Simulation summary

| Compound | System | Theory | Remark | 0 K thermochemical limit for the reaction [eV] |
|---|---|---|---|---|
| gas-phase dissociative electron attachment e⁻ + Ir(iPr-amd)(CO) → Ir(iPr-amd)⁻ (rearranged) + CO | iPr-amd: N,N'-diisopropylacetamidinato | r2SCAN-D4//ωB97X-D3(BJ) | not checked against measurements; includes a large, rough spin-orbit shift; a ground state's spin is unsure | 2.75 |
| gas-phase ion-pair formation e⁻ + SiMe(NCO) → SiMe⁺ + NCO⁻ + e⁻ | - | ωB97M-V//ωB97X-D3(BJ) | not checked against measurements | 8.17 |
| gas-phase dissociative ionization e⁻ + TaCl5(py) → TaCl4(py)⁺ + Cl + 2 e⁻ | py: pyridine | B2GP-PLYP-D3(BJ)//ωB97X-D3(BJ) | not checked against measurements | 10.14 |
| gas-phase dissociative electron attachment e⁻ + HfCl3(OiPr) → HfCl2(OiPr)⁻ + Cl | - | r2SCAN-D4//ωB97X-D3(BJ) | not checked against measurements | 4.56 |
| the gas-phase dissociative electron attachment e⁻ + MoClBr3 → MoBr3 + Cl⁻ | - | r2SCAN-D4//ωB97X-D3(BJ) | not checked against measurements | 0.13 |
| F⁺ fragment ion production via e⁻ + C2F5Br → CF2BrCF2 + F⁺ + 2e⁻ in the gas phase | parent molecule: bromopentafluoroethane | PBE0-D3(BJ)//ωB97X-D3(BJ) | - | 22.51 |
| dissociative electron attachment to gas-phase IrBr3 yielding IrBr2⁻ + Br | - | r2SCAN-D4//ωB97X-D3(BJ) | not checked against measurements | -0.63 |
| the gas-phase dissociative electron attachment e⁻ + AsOF → AsO⁻ + F | - | ωB97M-V//ωB97X-D3(BJ) | not checked against measurements | 3.56 |
| gas-phase dissociative electron attachment e⁻ + Ru(allyl)Br(CO)3 → RuBr(CO)3 + allyl⁻ | - | B2GP-PLYP-D3(BJ)//ωB97X-D3(BJ) | not checked against measurements | 2.42 |
| gas-phase ion-pair formation e⁻ + i-C4H10 → tBu⁺ + H⁻ + e⁻ | parent molecule: isobutane | r2SCAN-D4//ωB97X-D3(BJ) | not checked against measurements | 9.88 |
| the gas-phase dissociative electron attachment e⁻ + NEt3 → CH3CH2N(CH2CH2)CH2CH3⁻ + H | parent molecule: triethylamine | CCSD(T)//ωB97X-D3(BJ) | not checked against measurements | 3.93 |
| gas-phase dissociative electron attachment e⁻ + Nb(O)Me → NbMe⁻ + O | - | PBE0-D3(BJ)//ωB97X-D3(BJ) | not checked against measurements; a ground state's spin is unsure | 6.86 |
| F⁺ fragment ion production via e⁻ + IrF3Cl → IrF2Cl + F⁺ + 2e⁻ in the gas phase | - | PBE0-D3(BJ)//ωB97X-D3(BJ) | not checked against measurements | 20.91 |
| the gas-phase ion-pair formation e⁻ + MoMe(CO)2 → Mo(CO)2⁺ + CH3⁻ + e⁻ | - | ωB97M-V//ωB97X-D3(BJ) | not checked against measurements | 9.15 |
| gas-phase dissociative ionization e⁻ + nPrCOOH → nPr⁺ (rearranged) + HOCO + 2 e⁻ | parent molecule: butyric acid | r2SCAN-D4//ωB97X-D3(BJ) | - | 10.95 |
| the gas-phase dissociative ionization e⁻ + RhCl → Rh⁺ + Cl + 2 e⁻ | - | PBE0-D3(BJ)//ωB97X-D3(BJ) | not checked against measurements; an atom's spin-orbit lowering may be too small | 11.04 |
| gas-phase ion-pair formation e⁻ + ZnMe(CH2SiMe3) → ZnMe⁻ + CH2SiMe3⁺ (rearranged) + e⁻ | - | PBE0-D3(BJ)//ωB97X-D3(BJ) | not checked against measurements | 8.72 |
| the gas-phase dissociative ionization e⁻ + GeCl2(OH) → GeCl2⁺ + OH + 2 e⁻ | - | r2SCAN-D4//ωB97X-D3(BJ) | not checked against measurements | 12.29 |
| gas-phase dissociative ionization e⁻ + AsH2(NEtMe) → AsH2 + NEtMe⁺ (rearranged) + 2 e⁻ | - | CCSD(T)//ωB97X-D3(BJ) | not checked against measurements | 7.48 |
| H⁺ fragment ion production via e⁻ + AsHF → AsF + H⁺ + 2e⁻ in the gas phase | - | r2SCAN-D4//ωB97X-D3(BJ) | not checked against measurements | 16.38 |
| gas-phase dissociative ionization e⁻ + SbCl2(NHMe) → SbCl2⁺ + NHMe + 2 e⁻ | - | PBE0-D3(BJ)//ωB97X-D3(BJ) | not checked against measurements | 10.86 |
| reaction AlCl2(PH3)(g) + e⁻ → AlCl(PH3)⁺(g) + Cl(g) + 2e⁻ | - | PBE0-D3(BJ)//ωB97X-D3(BJ) | not checked against measurements | 10.98 |
| gas-phase ion-pair dissociation e⁻ + TaCl4 → TaCl3⁺ + Cl⁻ + e⁻ | - | r2SCAN-D4//ωB97X-D3(BJ) | not checked against measurements | 8.35 |
| gas-phase ion-pair dissociation e⁻ + MoSCl4 → MoSCl3⁺ + Cl⁻ + e⁻ | - | CCSD(T)//ωB97X-D3(BJ) | not checked against measurements; some of this molecule's thresholds have a large triples correction | 6.80 |
| gas-phase dissociative ionization e⁻ + Pd(allyl)F → Pd(allyl) + F⁺ + 2 e⁻ | - | ωB97M-V//ωB97X-D3(BJ) | not checked against measurements | 21.75 |
| gas-phase ion-pair formation e⁻ + TaCl2(OMe) → TaCl(OMe)⁺ + Cl⁻ + e⁻ | - | PBE0-D3(BJ)//ωB97X-D3(BJ) | not checked against measurements | 8.30 |
| gas-phase dissociative ionization e⁻ + Sc(MeCp) → Sc + MeCp⁺ + 2 e⁻ | - | B2GP-PLYP-D3(BJ)//ωB97X-D3(BJ) | not checked against measurements; a ground state's spin is unsure | 11.31 |
| the gas-phase dissociative ionization e⁻ + SiCl(NH3) → SiCl + NH3⁺ + 2 e⁻ | - | CCSD(T)//ωB97X-D3(BJ) | not checked against measurements | 10.95 |
| reaction ScF2(g) + e⁻ → ScF⁺(g) + F(g) + 2e⁻ | - | B2GP-PLYP-D3(BJ)//ωB97X-D3(BJ) | not checked against measurements | 13.07 |
| SH⁺ + Nb(SH)2 + 2e⁻ fragmentation channel of gas-phase Nb(SH)3 under electron impact | - | B2GP-PLYP-D3(BJ)//ωB97X-D3(BJ) | not checked against measurements; the neutral has a lower form | 13.89 |
| the gas-phase dissociative electron attachment e⁻ + YMe2 → YMe + CH3⁻ | - | r2SCAN-D4//ωB97X-D3(BJ) | not checked against measurements | 2.76 |
| gas-phase dissociative electron attachment e⁻ + SiMeEt → SiEt⁻ + CH3 | - | PBE0-D3(BJ)//ωB97X-D3(BJ) | not checked against measurements | 2.10 |